Computed values

Na4Er3TmSe8 in R-3m | r2SCAN+rVV10 | nearest-neighbour Tm–Se distance 2.82 Å | nearest-neighbour Er–Se distance 2.83 Å | nearest-neighbour Na–Se distance 2.98 Å
rhombohedral Mn₂ScZrS₆ in R3, no. 146 | DFT-r2SCAN | average Mn Bader charge 1.33 e | average Sc Bader charge 1.89 e | average Zr Bader charge 2.23 e | average S Bader charge -1.13 e
monoclinic Ce₂PrSmN₄ in P2/m, no. 10 | DFT-HSE06 (remark: 4f moments left out) | maximum absolute local magnetic moment on Ce (atomic-sphere integration) 0.87 μ_B
trigonal TlSnVCl₆ in P312, no. 149 | r2SCAN+U+rVV10 | mh* (ab plane) 1.9 m_0 | effective mass of holes in the c direction 2.7 m_0
orthorhombic Sc₅Ta in Amm2, no. 38 | DFT-r2SCAN | elastic stiffness C11 126 GPa | elastic stiffness C12 34.7 GPa | elastic stiffness C13 47.7 GPa | elastic stiffness C22 134 GPa | elastic stiffness C23 48.2 GPa | elastic stiffness C33 114 GPa
orthorhombic CsEr₂Cu₃Se₅ in Cmcm, no. 63 | DFT-r2SCAN | VBM-referenced center of mass of the occupied Se 4p partial DOS -3.18 eV
Rb4PbO3 in Pbca | DFT-r2SCAN | theoretical minimum direct energy gap 2.70 eV | theoretical Eg^SOC 2.65 eV
Ti3MnCo4 in R-3m | DFT-r2SCAN | density of states at the Fermi level 0.40 per eV per atom
trigonal HfZrSbAs in P3̄m1, no. 164 | DFT-r2SCAN | formation energy per atom -1.03 eV atom⁻¹
rhombohedral Na₂LiIrBr₆ in R3, no. 146 | r2SCAN+rVV10 | effective mass of electrons in the (001) plane 4.4 m_0 | electron effective mass me* along the c direction 2.9 m_0
Tl2AgMnBr6 in C2/m | r2SCAN+U+rVV10 | average Tl Bader charge 0.74 e | average Ag Bader charge 0.63 e | average Mn Bader charge 1.38 e | average Br Bader charge -0.58 e
tetragonal lithium nitridotungstate (Li₆WN₄) in P4₂/nmc, no. 137 | DFT-r2SCAN | first-order pressure coefficient of the electronic gap 25.3 meV/GPa | theoretical band gap volume deformation potential -2.26 eV | theoretical volume deformation potential of the minimum direct band gap -2.10 eV | bulk modulus B 89.4 GPa
orthorhombic AcNiGa₂ in Cmmm, no. 65 | DFT-r2SCAN | average volume of actinium atoms by Bader partitioning 25.6 Å3 | average volume of nickel atoms by Bader partitioning 16.5 Å3 | average volume of gallium atoms by Bader partitioning 21.2 Å3
HgGaAlSe2S2 in C2 | r2SCAN+rVV10 | average Hg Bader charge 0.51 e | average Ga Bader charge 1.21 e | average Al Bader charge 2.28 e | average Se Bader charge -0.92 e | average S Bader charge -1.08 e
orthorhombic Nb₂Pd₃Se₈ in Pbam, no. 55 | DFT-r2SCAN | E above hull 0.0 meV per atom | cohesive energy per atom 4.22 eV atom⁻¹ | density 6.19 g cm⁻³
hexagonal SrZnSi in P6̄m2, no. 187 | DFT-r2SCAN | Im ε_inter at ħω = 0.5 eV 14 | Im ε_inter at ħω = 0.75 eV 7.5 | Im ε_inter at ħω = 1 eV 1.0 | Im ε_inter at ħω = 1.25 eV 13 | Im ε_inter at ħω = 1.5 eV 11 | Im ε_inter at ħω = 2 eV 18
AuTeO4 in Cmmm | r2SCAN+rVV10 | daylight transmittance of a 10 nm film 69 % | spectral width of the hyperbolic regime 0.22 eV | average interband contribution to Im(ε) in the 800–2500 nm range 1.2
tetragonal Hf₂CoIr in P4/mmm, no. 123 | DFT-r2SCAN | σ_abs/V for a small spherical nanoparticle in water at λ = 400–700 nm 12 μm²/μm³ | σ_abs/V for a small spherical nanoparticle in water at λ = 700–1350 nm 6.6 μm²/μm³
tetragonal La₂Ir₃ZnAl₄ in P4̄m2, no. 115 | DFT-r2SCAN | absolute value of the nuclear quadrupole coupling constant of zinc 2.30 MHz | highest NQR transition frequency for Zn 0.690 MHz
monoclinic CsCrP₂Se₅S₂ in C2, no. 5 | r2SCAN+rVV10 | me* 4.20 m_0
monoclinic CsLiPbBr₄ in P2₁/m, no. 11 | DFT-HSE06 | theoretical minimum direct energy gap 4.43 eV | theoretical Eg^SOC 3.66 eV | theoretical smallest direct gap including spin–orbit coupling (SOC) 3.73 eV
(NH4)2VOF4 in Pna21 | r2SCAN+U+rVV10 | electron effective mass me* along the c direction 5.1 m_0 | electron effective mass along a 43 m_0
Sr3Pt4Sb4 in Immm | r2SCAN+rVV10 | nearest-neighbour Pt–Sb distance 2.59 Å | nearest-neighbour Sr–Pt distance 3.30 Å | nearest-neighbour Sr–Sb distance 3.39 Å
K5BiO5 in C2 | DFT-r2SCAN | formation energy per atom -1.38 eV atom⁻¹